Computed values

According to DFT-r2SCAN, a mercury substitutional on cadmium (Hg_Cd) in wurtz-stannite Cu₂CdSiSe₄ (1 out of 4) has a lattice constant a of 8.022 Å, a lattice constant b of 6.809 Å, a lattice constant c of 6.573 Å, a mean distance from the doped site to its 4 nearest neighbours of 2.689 Å and a change in volume per atom of 0.121 %.

At the DFT-r2SCAN level, Hf2GeSb [R3m] shows a lattice constant a of 3.904 Å and a lattice constant c of 20.05 Å.

At the DFT-r2SCAN level, Fe substituting for Cd in chalcopyrite CdGeAs2 [I-42d] (1 in 8) shows a lattice constant a of 5.953 Å, a lattice constant c of 11.25 Å, a mean distance from the doped site to its 4 nearest neighbours of 2.480 Å and a change in volume per atom of -1.524 %.

According to DFT-r2SCAN, a nitrogen substitutional on selenium (N_Se) in tetragonal Pb1 Se2 [I4/mcm] (1 out of 16) has a lattice constant a of 6.372 Å, a lattice constant c of 7.796 Å, a mean distance from the doped site to its nearest neighbour of 1.901 Å and a change in volume per atom of -3.360 %.